A neutral C interstitial (Cᵢ) in Ta₂Nb₃C₂N₃ [P3m1, no. 156] (40-atom cell, from the pure elements) was studied in r2SCAN+SOC (remark: doubtful), where its formation energy equals 0.84 eV.
A neutral vacancy on the Sc sublattice (V_{Sc}) (next to 2 As and 3 S) in Sc₈As₄S₃ [C2/m, no. 12] (30-atom cell) was studied in r2SCAN+SOC, where its N(E) within ~0.4 eV of EF equals 0.372 states/eV per atom.
B₃P₂N [Cmcm, no. 63] was studied in r2SCAN+rVV10, where its E_f equals -0.37 eV atom⁻¹.
Within r2SCAN+rVV10, N substituting for C (next to 1 Al and 3 W) in WAlC2 [P3m1] (1 in 18) is found to have a N(E) within ~0.4 eV of EF of 0.346 states/eV per atom.
Na3Ce2C4O12F [P63/mmc] was studied in PBEsol+SOC, where its magnetic moment equals 0.08 Bohr magnetons per atom.
The (010) surface of RbHgF2Br [P21/m] (7.3 Å film) was studied in r2SCAN meta-GGA, where its surface energy σ equals 0.18 J m⁻².
Within r2SCAN meta-GGA, In₂Ga₃P₄As (100) [Imm2, no. 44] (4.0 Å film) is found to have a valence band maximum below the vacuum level of 5.44 eV.
Within HLE17, a neutral O interstitial in CaZrTi2O7 [C2] (33-atom cell) is found to have a calculated maximum gap around the Fermi energy of 3.381 eV and a calculated E_gap (HOMO-LUMO) of 3.381 eV.
A neutral vacancy on the Al sublattice (V_{Al}) (next to 4 Co, 3 Cu and 1 Ru) in RuCo₂CuAl₄ [R3̄m, no. 166] (32-atom cell) was studied in r2SCAN meta-GGA, where its average nearest-neighbor outward relaxation at the defect site equals -0.049 Å and its largest displacement magnitude among host-lattice atoms equals 0.091 Å.
CaCuSn [P31m, no. 157] was studied in r2SCAN+SOC, where its N(E) within ~0.4 eV of EF equals 0.434 states/eV per atom.
Within HSE06 hybrid DFT, LaAgOSe (100) [P4/nmm, no. 129] (4.1 Å film) is found to have a calculated E_gap of 2.01 eV.
Within PET-OMat-S (machine-learned potential), Pd₂Ag₇ [P3̄1m, no. 162] is found to have a frequency of the lowest Γ-point optical mode (negative values denote imaginary frequencies) of 63.13 1/cm.
A (010) thin film of Au₃In₂Sn (about 8 Å thick (on the ordered crystal's own axes), with Ag for the outermost In) was studied in r2SCAN meta-GGA, where its work function Φ equals 4.43 eV.
Within r2SCAN+rVV10, MnNi₂Zn (110) [Fm3̄m, no. 225] (6.0 Å film) is found to have a calculated E_gap of 0.00 eV.
Within HSE06 hybrid DFT, Sn on the Pt site (Sn_{Pt}) in CaF2-type PtAl₂ (1 in 16) (remark: doubtful) is found to have a ΔE_sub of 2.88 eV.
Within vdW-DF2, Ni6Cu5Al [Immm] is found to have a N(E) within ~0.4 eV of EF of 1.025 states/eV per atom.